Computed values

Compound & Symmetry & Theory & E$_{form}$ [eV atom⁻¹] \\
\hline
Sc$_{3}$Mg$_{3}$In$_{2}$ & P4/mmm & DFT (r2SCAN) & -0.3 \\
half-Heusler LiZnAs & F-43m & DFT (r2SCAN) & -0.6 \\